Computed values

Crystal	Symmetry	Case	Method	m*_DOS,h (HSE06) [m_e]
Cd5SeS4	I-4	carriers: holes	HSE06 with spin-orbit coupling where it matters, at 300 K	1.25
zinc-blende gallium arsenide	-	-	HSE06 with spin-orbit coupling where it matters, at 300 K	0.59
Ca4As2O	I-42d	carriers: holes	HSE06 with spin-orbit coupling where it matters, at 300 K	2.05
chalcopyrite zinc silicon arsenide	-	-	HSE06 with spin-orbit coupling where it matters, at 300 K	0.34